Computed values

Calculations on the reaction N-H* + Ir(acac)3 → N-Ir(acac)2* + Hacac (Ir(acac)3 = tris(acetylacetonato)iridium) on a-Si3N4 surface bearing 4.3 NH2 groups and 4.3 NH groups per nm² (2.33 nm² supercell, gas pressure 10 Pa) with transition-state theory on HSE06-D3(BJ)//r2SCAN+rVV10 (remark: r2SCAN+rVV10 missed its lab check on sticking probabilities; its edge-sharing tetrahedra may be unusually reactive; one patch of a glass that a learned potential made; the slab has a lower form) yield an Arrhenius activation energy referenced to the adsorbed state at 250 °C of 1.82 eV, a log10 k_fwd (k_fwd in s⁻¹, adsorbed reactant) at 250 °C of -5.4, a common logarithm of the rate coefficient for the reverse process (per second) at 250 °C of 4.2 and a log10 of the reaction probability at 250 °C of -13.8.

With r2SCAN+rVV10, we obtain for the reaction Ru(EtCp)(NC4H4) → C11H12NRu* + H* (by C-H scission, on the surface's metal atoms; Ru(EtCp)(NC4H4) = (ethylcyclopentadienyl)(pyrrolyl)ruthenium) at a full inhibitor layer of bis(dimethylamino)dimethylsilane (bound by SiMe2(NMe2)2 → SiC4H12N* + C2H6N*; 1.1 per nm²) on pristine TiN(100) (supercell area of 1.78 nm²) (remark: not checked against measurements) a reaction energy from the separated reactants to the adsorbed products of 0.43 eV.

With r2SCAN+rVV10, we obtain for an inhibitor layer of p-toluidine (bound by toluidine + OH* → C7H8N* + H2O) on a-HfO2 (6.7 OH/nm²) (supercell area of 1.19 nm²) (remark: this method missed its lab check on layers' densities and losses; one patch of a glass that a learned potential made) a reaction energy per additional molecule on increasing the coverage from 0 to 0.8 nm⁻² of 0.21 eV.

Calculations on the reaction Ru(tmm)(CO)3 → Ru(tmm)(CO)2* + CO (Ru(tmm)(CO)3 = tricarbonyl(trimethylenemethane)ruthenium) at a full inhibitor layer of (dimethylamino)trimethylsilane (bound by SiMe3(NMe2) + H* → SiC3H9* + C2H7N; 2.5 per nm²), less one molecule per cell, on low-cristobalite SiO2(101) carrying 4.9 single (non-geminal) silanols per nm² (supercell area of 1.63 nm²) with rev-vdW-DF2//r2SCAN+rVV10 (remark: not checked against measurements) yield a transition-state energy referenced to the reactants at infinite separation of 1.26 eV, an energy barrier with respect to the adsorbed state of 1.89 eV, an inhibitor-induced shift in transition-state energy (inhibited minus uninhibited surface, each at its best site) of 0.06 eV, a reaction energy from the separated reactants to the adsorbed products of 0.88 eV and a reaction energy from the separated reactants to the separated products of 1.12 eV.

With r2SCAN+rVV10, we obtain for the reaction CCTBA → CCTBA* (between the inhibitors; CCTBA = dicobalt hexacarbonyl tert-butylacetylene) at a full inhibitor layer of (dimethylamino)trimethylsilane (bound by SiMe3(NMe2) → SiC5H14N* + ½ H2; 1.9 per nm²) on clean Ru(0001) (supercell area of 1.57 nm²) (remark: not checked against measurements; other bonds change too; the inhibitors move aside, over an unknown barrier) a reaction energy from the separated reactants to the adsorbed products of -4.03 eV.

Calculations on the reaction Hf(NMe2)4 → Hf(NMe2)3* + NMe2* (Hf(NMe2)4 = tetrakis(dimethylamido)hafnium) at a full inhibitor layer of 1-hexene (bound by BuCHCH2 → C6H11* + ½ H2; 3.4 per nm²) on clean W(110) (supercell area of 1.48 nm²) with rev-vdW-DF2//r2SCAN+rVV10 (remark: not checked against measurements; from a constrained structure, not a true saddle) yield a transition-state energy referenced to the reactants at infinite separation of 3.13 eV, an energy barrier with respect to the adsorbed state of 3.91 eV and an inhibitor-induced shift in transition-state energy (inhibited minus uninhibited surface, each at its best site) of 6.13 eV.

Calculations on the reaction O-H* + HfCl4 → O-HfCl3* + HCl at a full inhibitor layer of aniline (bound by aniline + OH* → C6H6N* + H2O; 3.3 per nm²), less one molecule per cell, on hexagonal-phase La2O3(0001) hydroxylated to 10.0 OH groups/nm² (supercell area of 1.20 nm²) with optB88-vdW//r2SCAN+rVV10 (remark: not checked against measurements; from a constrained structure, not a true saddle; the slab has a lower form; the surface has many forms, and lower ones may exist; the true top may be higher) yield a transition-state energy referenced to the reactants at infinite separation of -1.16 eV, an energy barrier with respect to the adsorbed state of 0.59 eV and an inhibitor-induced shift in transition-state energy (inhibited minus uninhibited surface, each at its best site) of 1.15 eV.

Calculations on the reaction O-H* + Mo(cht)(CO)3 → O-Mo(CO)3(cht·H)* (Mo(cht)(CO)3 = tricarbonyl(cycloheptatriene)molybdenum) on hydroxylated monoclinic ZrO2(-111) with 4.5 bridging OH nm⁻² (1.33 nm² supercell, gas pressure 10 Pa) with transition-state theory on HSE06-D3(BJ)//r2SCAN+rVV10 (remark: r2SCAN+rVV10 missed its lab check on sticking probabilities; a lower, reacted state exists) yield a common logarithm of the rate coefficient for the reverse process (per second) at 250 °C of 9.8.